Calculated properties

crystal; system; functional; remark; integrated IR absorption intensity per cell, polarised along the surface normal [km/mol]
otherwise hydrogen-covered silicon (110) face; "band of the rock of GeH3 bonded to Si (mixed with the motion of the slab's own bonds; 2 modes per cell) at the reacting site after the step Ge2H6(g) → GeH3* + GeH3* (at two bonded surface atoms (bare Si and bare Ge)), slab model with a cell area of 1.3 nm²"; r2SCAN+rVV10; "not checked against measurements; the product may have lower forms"; 1.5
α-cristobalite SiO2(101) with 4.9 single silanols per nm²; band of the Si-O stretch of OH bonded to Hf and Si (one mode per cell) at the reacting site after the step Hf-O-H* + AlMe3 → Hf-O-AlMe2* + CH4 (earlier: HfCl4 binds at O-H and loses Cl as HCl, then H2O replaces the grafted group's Cl with OH, releasing HCl (three times)), 1.6 nm² cell; GGA-PBEsol; "not checked against measurements; the product may have lower forms"; 14
pristine Mo(110) slab; "band of the in-plane vibration of H bonded to three Mo (the 2nd highest in wavenumber of 3 such; 3 modes per cell) at the reacting site after the step SiH2* → SiH* + H* (earlier: SiH4 dissociates at its bond to H, then the fragment gives H to the face), slab model with a cell area of 1.1 nm²"; rev-vdW-DF2; "not checked against measurements; the product may have lower forms"; 0.1